Simulation summary

rev-vdW-DF2 gives splitting of chemisorbed AlHCl into adsorbed AlCl and a hydrogen adatom on Al-terminated Al3Ta(110) a TS Al···H distance (bond cleavage) of 2.70 Å, a rigid-slab imaginary frequency at the first-order saddle point, given as a positive number of 234 cm⁻¹, a q_ads(TS), net Bader charge of -0.80 e and a zero-point energy contribution to the forward activation barrier of -0.07 eV.
rev-vdW-DF2 predicts that the elementary step AlH3I* + TiI3* → TiHI3* + AlH2I* on Al-terminated Al3Ti(110) has a TS Al···H distance (bond cleavage) of 2.10 Å, a forming H-Ti bond distance at the TS of 3.05 Å, a rigid-slab imaginary frequency at the first-order saddle point, given as a positive number of 173 cm⁻¹, a q_ads(TS), net Bader charge of -2.46 e and a zero-point energy contribution to the forward activation barrier of -0.04 eV.
rev-vdW-DF2 predicts that the dissociation of adsorbed AlHCl2 into adsorbed AlCl2 and H on the Al/Ir-terminated IrAl(110) surface has a TS Al···H distance (bond cleavage) of 3.07 Å, a rigid-slab imaginary frequency at the first-order saddle point, given as a positive number of 144 cm⁻¹, a q_ads(TS), net Bader charge of 0.33 e and a zero-point energy contribution to the forward activation barrier of -0.07 eV.
rev-vdW-DF2 predicts that the reaction AlH(Cp)* → Al(Cp)* + H* on Al-terminated θ-CuAl2(001) has a TS Al···H distance (bond cleavage) of 2.88 Å, a rigid-slab imaginary frequency at the first-order saddle point, given as a positive number of 31 cm⁻¹, a q_ads(TS), net Bader charge of -0.50 e and a zero-point energy contribution to the forward activation barrier of -0.02 eV.
rev-vdW-DF2 predicts that the reaction AlH3Br* → AlH2Br* + H* on Al-terminated γ-TiAl(110) has a TS Al···H distance (bond cleavage) of 2.29 Å, a rigid-slab imaginary frequency at the first-order saddle point, given as a positive number of 425 cm⁻¹, a q_ads(TS), net Bader charge of -1.97 e and a zero-point energy contribution to the forward activation barrier of -0.07 eV.
rev-vdW-DF2 gives the dissociation of adsorbed AlHCl into adsorbed AlCl and H on the Al/Sc-terminated Al3Sc(111) surface a TS Al···H distance (bond cleavage) of 2.32 Å, a rigid-slab imaginary frequency at the first-order saddle point, given as a positive number of 479 cm⁻¹, a q_ads(TS), net Bader charge of -0.93 e and a zero-point energy contribution to the forward activation barrier of -0.06 eV.
rev-vdW-DF2 gives splitting of chemisorbed AlH2Cl into adsorbed AlHCl and a hydrogen adatom on Al-terminated RuAl(100) a TS Al···H distance (bond cleavage) of 3.70 Å, a rigid-slab imaginary frequency at the first-order saddle point, given as a positive number of 263 cm⁻¹, a q_ads(TS), net Bader charge of -1.67 e and a zero-point energy contribution to the forward activation barrier of -0.09 eV.
rev-vdW-DF2 gives the surface reaction AlH(N(CH3)3)(ads) → Al(N(CH3)3)(ads) + H(ads) on Ir(111) a TS Al···H distance (bond cleavage) of 2.83 Å, a rigid-slab imaginary frequency at the first-order saddle point, given as a positive number of 295 cm⁻¹, a q_ads(TS), net Bader charge of 1.89 e and a zero-point energy contribution to the forward activation barrier of -0.06 eV.
rev-vdW-DF2 gives the dissociation of adsorbed AlH2(CH2CHCH2) into adsorbed AlH(CH2CHCH2) and H on the Al/Co-terminated CoAl(110) surface a TS Al···H distance (bond cleavage) of 2.23 Å, a rigid-slab imaginary frequency at the first-order saddle point, given as a positive number of 326 cm⁻¹, a q_ads(TS), net Bader charge of 0.40 e and a zero-point energy contribution to the forward activation barrier of -0.03 eV.
rev-vdW-DF2 predicts that the reaction AlH2(iPr-amd)* → AlH(iPr-amd)* + H* on Al/Ni-terminated NiAl(110) (iPr-amd: N,N'-diisopropylacetamidinate) has a TS Al···H distance (bond cleavage) of 2.34 Å, a rigid-slab imaginary frequency at the first-order saddle point, given as a positive number of 259 cm⁻¹, a q_ads(TS), net Bader charge of 0.39 e and a zero-point energy contribution to the forward activation barrier of -0.05 eV.